compound; symmetry; theory; calculated bandgap energy [eV]
CmHPo; P-6m2; r2SCAN meta-GGA; 1.7
Rb3HgNp2O9; P-3m1, No. 164; r2SCAN meta-GGA; 0.6
Hg2CdSe2S; Cmc2_1, No. 36; GW (G₀W₀@HSE06); 0.8
CsPdPS4; I4/mcm, No. 140; HSE06 hybrid DFT; 2.7
CaGdCuSe2S; Cmcm, No. 63; HSE06 hybrid DFT; 1.8
KYCuBr5; C2/c, No. 15; HSE06 hybrid DFT; 3.6
Ba3La2Cr2Ti3O15; Cmmm, No. 65; HSE06 hybrid DFT; 2.9
MgFeRh2C; P4/mmm; HSE06 hybrid DFT; 0.0